According to transition-state theory on r2SCAN+rVV10, the reaction [C4H9S]* + Hf(NMe2)4 → NMe2* + [C4H9S]Hf(NMe2)3 (Hf(NMe2)4 = tetrakis(dimethylamido)hafnium) at a full inhibitor layer of butanethiol (bound by BuSH → C4H9S* + ½ H2; 6.1 per nm²), less one molecule per cell, on bare Cu(111) surface (1.48 nm² surface unit cell, gas-phase pressure of 10 Pa) (remark: not checked against measurements; a surface atom is drawn up, over an unknown barrier; an inhibitor lifts off the surface, over an unknown barrier; from a constrained structure, not a true saddle; with estimated vibrations) has a log10(ν / s⁻¹) of the reaction out of the adsorbed state at 250 °C of 9.9 and a log10 of the first-order rate constant for reaction of the adsorbed species, in s⁻¹, at 250 °C of -24.3. At the harmonic transition-state theory on r2SCAN+rVV10//rev-vdW-DF2 level, BH* + * → B* + H* on Ru(0001), with * a surface site (remark: the same calculation in rev-vdW-DF2 missed its lab check on barriers) shows a base-10 logarithm of the forward reaction rate constant in s⁻¹ at 200 °C of 11.2, a base-10 logarithm of the forward reaction rate constant in s⁻¹ at 300 °C of 11.5, a base-10 logarithm of the forward reaction rate constant in s⁻¹ at 400 °C of 11.7 and a lg(k_rev/s⁻¹) at 300 °C, site-normalised, unit coverages of 9.9. According to BEEF-vdW on rev-vdW-DF2 geometries, an ordered monolayer of the thiol C8H18S (R-SH → RS* + H*, R = octyl, H* on a surface anion) on clean AlN(10-10) (molecules packed at 2.59 per nm², 2 to a cell) (remark: not checked against measurements) has an average reaction energy per adsorbate (uncoated surface and gas as reference, negative = favourable) of -3.27 eV. According to ωB97X-D3(BJ), gaseous Ru(cod)(CO)⁻ (doublet, anion of: carbonyl(1,5-cyclooctadiene)ruthenium) has a net atomic charge of ruthenium in the Hirshfeld scheme of 0.21 e, a Hirshfeld charge on the 1,5-cyclooctadiene ligand of -0.83 e, a Hirshfeld fragment charge of CO of -0.39 e, a Hirshfeld atomic spin population of ruthenium of 0.69, a Hirshfeld spin population on the 1,5-cyclooctadiene ligand of 0.14 and a Hirshfeld ρs(CO ligand) of 0.17. According to rev-vdW-DF2, the reaction Co(CH2CHCH2)(CO)3* → Co(CH2CHCH2)(CO)2* + CO* on Co/Si-terminated CoSi(100) precovered with 3.8 CO per nm² (1.56 nm² cell) (remark: this method missed its lab check on clean surfaces' barriers; the barrier may be too high, as the path starts above the reactants' lowest state; an earlier saddle may be higher) has an activation energy (Ea) relative to the adsorbed reactant state of 0.57 eV and an apparent activation barrier, referenced to the gas-phase reactant of -1.63 eV. According to r2SCAN molecular dynamics, a primary N recoil in silicon nitride (β phase of Si3N4, site on a 3-fold axis coordinated by 3 Si, 182 atoms, T = 0 K, one 32.6 eV recoil event directed about 3° from [11-20] and at 22° to a bond vector from the site, aimed 0.2 Å wide of the N atom 4.8 Å ahead) has a PKA displacement magnitude Δr(t = 293.91 fs) of 2.63 Å. At the HSE06 on r2SCAN geometries level, an O atom (bonded to 1 Ga and 2 Zn; 2.88 Å from the defect) at an O vacancy holding two H (charge +2; as one H on metal and a hydroxyl; the missing O was bonded to 2 In and 1 Ga; nearest metals Ga at 1.7 Å, In at 2.0 Å, In at 2.4 Å, Ga at 3.3 Å and Zn at 3.8 Å) in low-density amorphous InGaZnO4 (4.75 g/cm³) (remark: such values missed their lab check; a learned potential made the glass) shows a ¹⁷O QCC (C_Q) of 4.45 MHz. At the ωB97M-V/C-PCM//B3LYP-D4 level, the aqueous cleavage of the Si-Si bond of SiH-Si at a corner of a ten-atom cage cut from silicon and capped with H, as on a (111) face (a cluster model of silicon) by F⁻ (3 further explicit waters, etchant at 1 mol/L, an alternative to the lowest path found, associative path) (remark: this method missed its lab check; rough, as a constrained structure stands in for a saddle) shows a largest free energy barrier at 25 °C measured from the reactants or any preceding minimum of 101.7 kJ mol⁻¹. At the r²SCAN level, an In atom (bonded to 5 O; 2.91 Å from the defect) at interstitial H (charge -1; as a hydroxyl; nearest metals In at 2.5 Å, Ga at 2.5 Å, In at 2.6 Å, In at 2.6 Å and In at 2.9 Å) in indium gallium oxide (amorphous, 2 In per 1 Ga) (remark: such values missed their lab check, which had only other elements; a learned potential made the glass; it may ionize in a larger cell; metals trap two of the electrons, and in HSE06 such forms are almost never as stable as charge +1; includes a lasting rearrangement of the glass) shows a C_Q (e²qQ/h) of ¹¹⁵In of 256 MHz and a ηQ of 0.39. According to HISS, H interstitial in 1:2:1 (In:Ga:Zn) amorphous In-Ga-Zn oxide (mean over sites, Fermi level at the conduction band minimum, against ½H2) (remark: a learned potential made the glass; not checked against measurements; some of its traps are shallow in r2SCAN, and may ionise in a larger cell) has a formation energy in charge state -1 of 0.22 eV. According to RPBE + transition-state theory with r2SCAN vibrations, a Ru self-interstitial (Ru(i)) in orthorhombic ruthenium silicide Ru2Si (space group Pnma, no. 62) (remark: the same calculation in r2SCAN missed its lab check on diffusion in compounds; its lowest form is Ru on Si's site plus Si interstitial; a lower path may exist) has a log10 of the defect diffusion coefficient along the a axis in cm²/s at 300 °C of -11.6. According to HSE06, B at the As position (B(As)) in alpha-arsenic triselenide (site 4e (3 × Se, mean bond length 2.42 Å)) (remark: a further charge may be stable; a charge may not be stable) has a maximum stable charge state of 0.00 e. At the RPBE level, the bcc Mo(110) / C40 VSi2(0001) junction (listed from the bottom up, matched at 10:4 surface cells, strained by up to 0.8%, each crystal's close-packed rows turned from the last one's by 4°) (remark: the same calculation in r2SCAN missed its lab check; an idealized interface) shows a work of adhesion between lower Mo and upper VSi2 of 3.80 J/m2. At the rev-vdW-DF2//r2SCAN+rVV10 level, the reaction O-H* + IiPr → O* and (IiPr·H)* (IiPr = 1,3-diisopropylimidazol-2-ylidene) on a-Al2O3 (7.2 OH/nm²) (supercell area of 2.22 nm²) (remark: not checked against measurements; one patch of a glass that a learned potential made; the path is probably at a poor site; the slab has a lower form) shows a reaction energy from the separated reactants to the adsorbed products of -1.76 eV. According to ωB97M-V//ωB97X-D3(BJ), the reaction ZrHCl(g) → ZrCl(g) + H(g) (remark: not checked against measurements; a ground state's spin is unsure) has a BDE at 0 K of 3.13 eV. According to RPBE, a 4-atom Pd cluster on bare TiN(100) (lowest form found, unreacted with the surface) (remark: the same calculation in r2SCAN+rVV10 missed its lab check; this method wrongly makes the bulk metal magnetic) has a ΔE per atom relative to bulk metal of 0.69 eV. At the RPBE//rev-vdW-DF2 level, HCl on Si-terminated Mo3Si(110) (remark: the same calculation in rev-vdW-DF2 missed its lab check) shows a chemisorption or physisorption energy (negative if bound) of 0.12 eV. According to RPBE on rescaled r2SCAN geometries, a freestanding nanowire (growth direction [0001], diameter 1 nm) of hexagonal osmium (space group P6_3/mmc, no. 194) (24 atoms per unit cell, T = 300 K, transport along the wire axis) (remark: not checked against measurements; functionals differ widely on its moments) has a ballistic Landauer conductance of 10.5 G₀, a ballistic conductance per unit area of 1.02 ×10¹⁵ S/m², a Sharvin conductance per unit area relative to the bulk value of 0.721 and a ratio of electrical conductivity to that of the bulk for a common constant relaxation time of 0.278. According to scalar-relativistic r2SCAN, an isolated pair of neutral N and W atoms (lowest electronic state found, relative to the separate atoms) (remark: not checked against measurements) has an energy relative to the separated atoms at R = 0.2 Å of 8167.0 eV, an energy relative to the separated atoms at R = 0.25 Å of 4985.6 eV, an energy relative to the separated atoms at R = 0.3 Å of 3244.0 eV, an energy relative to the separated atoms at R = 0.35 Å of 2176.5 eV, an energy relative to the separated atoms at R = 0.4 Å of 1498.8 eV and an energy relative to the separated atoms at R = 0.45 Å of 1061.9 eV. According to r2SCAN+rVV10, layered hexagonal AlN alloyed with B (8.33% of the cation sublattice), flat layers imposed (epitaxially strained to the (0001) plane of the wurtzite phase at -2% biaxial strain, single Al44B4N48 SQS) (remark: not checked against measurements) has an a-axis lattice constant of 3.000 Å and a c-axis lattice constant of 4.790 Å. According to r2SCAN+rVV10, polar orthorhombic (Pca21) ZrO2 with S on 3.12% of the anion sites (cell and ions relaxed to zero stress, Zr32O62S2 cell, single-domain state, 1 along the long axis, 3 along P measured from the fluorite phase) has a clamped-ion piezoelectric coefficient e33 of 0.60 C/m², a piezoelectric tensor component e33, internal-displacement contribution of -2.34 C/m² and an unrelaxed-ion elastic constant C33 of 394 GPa. According to transition-state theory on optB88-vdW//r2SCAN+rVV10, the reaction Hf(NMe2)4 → Hf(NMe2)3* + NMe2* (Hf(NMe2)4 = tetrakis(dimethylamido)hafnium) at a full inhibitor layer of bis(dimethylamino)dimethylsilane (bound by SiMe2(NMe2)2 → SiC4H12N* + C2H6N*; 1.3 per nm²) on bare W(110) surface (1.48 nm² surface unit cell, gas-phase pressure of 10 Pa) (remark: not checked against measurements; an unconfirmed saddle; the inhibitors move aside, over an unknown barrier; the product can fall back, so it assumes a further step that takes 1 s; with estimated vibrations) has a log10(r_net / s⁻¹) per site at 150 °C, competing reactions neglected of -29.6, a log10(r_net / s⁻¹) per site at 250 °C, competing reactions neglected of -27.7 and a log10(r_net / s⁻¹) per site at 350 °C, competing reactions neglected of -26.4. At the ωB97X-D3(BJ) level, gaseous nPr⁺ (singlet, rearranged, cation of: propyl radical) shows a shortest C-C distance of 1.437 Å and a minimum interatomic separation between C and H of 1.089 Å. According to CCSD(T)//PBE0-D3(BJ), the gas-phase reaction SeMe(OSiMe3) → SeMe + OSiMe3 (remark: not checked against measurements) has a bond dissociation enthalpy (BDE) at 298 K of 277.8 kJ mol⁻¹. At the HSE06-D3(BJ)//r2SCAN+rVV10 level, the reaction O-H* + MoCl5 → O-MoCl4* + HCl at a full inhibitor layer of ethanol (bound by EtOH + OH* → C2H5O* + H2O; 5.9 per nm²) on amorphous HfO2 with 6.7 OH per nm² (1.19 nm² cell) (remark: not checked against measurements; from a constrained structure, not a true saddle; one patch of a glass that a learned potential made) shows a transition-state level, with the zero of energy at the separated reactants of 0.10 eV and a change in transition-state energy on inhibition, inhibited minus uninhibited, most favourable site on each surface of 2.46 eV. According to ωB97X-D3(BJ), gaseous GaCl2(dmae)⁻ (doublet, rearranged, anion of: dichloro(2-dimethylaminoethoxo)gallium) has a minimum interatomic separation between Ga and Cl of 2.274 Å, a distance between Ga and O of 1.852 Å and a distance between Ga and N of 4.477 Å. At the LAK on r2SCAN geometries level, an In atom (bonded to 5 O; 2.70 Å from the defect) at interstitial H (charge -1; as a hydroxyl; nearest metals In at 2.6 Å, Zn at 2.7 Å, In at 2.7 Å, In at 2.7 Å and In at 2.8 Å) in amorphous In-Ga-Zn oxide (In:Ga:Zn = 2:1:2) (remark: such values missed their lab check, which had only other elements; a learned potential made the glass; it may ionize in a larger cell; metals trap two of the electrons, and in HSE06 such forms are almost never as stable as charge +1; includes a lasting rearrangement of the glass) shows a C_Q (e²qQ/h) of ¹¹⁵In of 294 MHz. According to HSE06 on r2SCAN+rVV10 geometries, wurtzite AlN with Yb on 25% of the cation sites (stress-free, one quasi-random Al36Yb12N48 cell, uniform polarization reversal through the layered hexagonal structure) (remark: 4f levels left out) has a computed Eg (at the transition state) of 3.0 eV. At the r2SCAN+rVV10 level, initially bare Si0.5Ge0.5(100), with buckled dimers (p(2×2)), after adsorbing 3.3 F per nm² (cell area 1.23 nm²) (remark: from a provisional projection; one random arrangement of the alloy) shows a bond-averaged ICOHP before surface treatment for the surviving backbonds to Ge and Si of a surface Si atom to which the treatment attaches 1 F of -5.56 eV and a modified-surface average ICOHP of uncleaved back bonds to germanium and silicon, for surface silicon bound to 1 of the introduced fluorine atoms of -5.23 eV. At the r2SCAN+rVV10 level, adsorbed Cr(CO)6 on an unsupported MoS2 monolayer (0.72 intact molecules per nm²) shows a deformation energy of the surface of 0.00 eV, an E_def(adsorbate) of 0.00 eV, an interaction energy of the deformed adsorbate and surface of -0.35 eV and a nonlocal correlation contribution to the adsorption energy (dispersion) of -0.30 eV. At the transition-state theory on ωB97M-V//PBE0-D3(BJ) level, the gas-phase reaction In(OiPr)3 + NH3 → In(NH2)(OiPr)2 + iPrOH (remark: not checked against measurements; the saddle lies below the separated products; the reactants first form a complex; the barrier from the reactants' complex may be much higher) shows a log10 of the effective first-order rate constant in s⁻¹ for 100 Pa of coreactant at 200 °C of 6.3, a log10 of the effective first-order rate constant in s⁻¹ for 100 Pa of coreactant at 300 °C of 5.7 and a log10 of the effective first-order rate constant in s⁻¹ for 100 Pa of coreactant at 400 °C of 5.2. According to ωB97M-V/SMD//B3LYP-D4 with no outer waters, [HfF(OH)2(H2O)4]⁺(aq) (pentagonal bipyramid, 2S+1 = 1) has a HOMO eigenvalue of -11.027 eV, an ε_LUMO (orbital may be diffuse) of 0.472 eV, a Gibbs energy of solvation in a continuum solvent of -401.0 kJ mol⁻¹ and a μ (center-of-mass origin) of 13.27 D.